Simulation summary

a-SiBCN containing 8 at.% H (Si28B24N54C8H10 cell), reaction B-N + HF → B-F + H-N of one molecule with one B-N bond, at one 1.44 Å bond picked for a low transition state, with the attacked B bonded to 3 N, and the leaving N to 1 H, 1 B and 1 Si at angles of 116° and 118° to the bond, at the transition state by r²SCAN+rVV10 (remark: the glass is a bond-switching model; the highest of 2 saddles; the attacked bond doesn't fully break) -> Bader charge on B at the site of attack 2.27 e, Bader charge on the leaving N atom -1.86 e, partial charge (Bader) on the molecule's F -0.78 e, net Bader charge on the transferring H 0.66 e